First-principles data

compound; symmetry; theory; result; lab value
BiCsMg; P4/nmm; HSEsol; "calculated minimum direct band gap 1.20 eV; calculated density 5.45 g cm⁻³"; -
TaB4; C2/m; r2SCAN; total magnetic moment per atom 0.00 μ_B/atom; -
LaNbO3; Pnma; r2SCAN; volume per atom 13.5 Å³/atom; -
Rb2S2Sr; Ibam; r2SCAN; volume per atom 38.1 Å³/atom; -
AcO3Sc; Pnma; r2SCAN; volume per atom 13.9 Å³/atom; -
NaOH·H2O; Pmm2; r²SCAN+rVV10; "calculated density 1.87 g cm⁻³; energy relative to competing phases 56 meV/atom; cohesive energy (E_coh) 3.55 eV/atom"; NaOH(H2O) (Pbca): density = 1710 kg/m³
antimony sesquioxide; Pmn21; PBE; formation energy from the elements -1.28 eV/atom; Sb2O3 (A (low-temperature solid), Fd-3m): formation enthalpy = -171 kcal/mol, or -1.48 eV/atom (298 K)
AsISe; P21/m; PBE; "calculated density 4.46 g cm⁻³; energy relative to competing phases -36 meV/atom; cohesive energy (E_coh) 2.49 eV/atom"; -
Na7LiCaAs; P4/nmm; PBE; total magnetic moment per atom 0.00 μ_B/atom; -
monoclinic GaAlO3; C2/m; AFQMC on the volume (against r²SCAN); relative AFQMC correction to the equilibrium volume 0.6 %; -
Co3Ir2Mn3Zr2; R-3m; r2SCAN; "highest magnetic moment on any atom 3.69 μ_B; μ_0M_s 1.16 T; magnitude of the spin polarization at the Fermi level 37 %; min(E_non-FM) − E_FM 58 meV per magnetic atom"; -
nickel cyanamide; R-3m; r²SCAN+rVV10; total magnetic moment per atom 0.00 μ_B/atom; -